Computed values

- grain-boundary diffusion of Mg along the Σ11 (113)[11̄0] symmetric tilt boundary of fcc Rh: r²SCAN (remark: this method missed its lab check) migration barrier of the pair of substitutional Mg and a vacancy on Rh sites (along [1-10]) 1.32 eV, migration barrier of the pair of substitutional Mg and a vacancy on Rh sites (along [33-2]) 2.15 eV